Simulation summary

| compound | space group | system | functional | mean distance to the nearest neighbour [Å] | distance between the film's outermost nuclei [Å] | shortest distance between two atoms [Å] |
|---|---|---|---|---|---|---|
| TiSi2C3 | P3m1 | (11-20) surface, 4.7 Å film | r2SCAN meta-GGA | 1.848 | 3.400 | 1.786 |